First-principles data

- Pt₄Pd₄Bi [I4/mmm, tetragonal], (100) facet, 4.2 Å film: r2SCAN γ_surf 1.80 J/m^2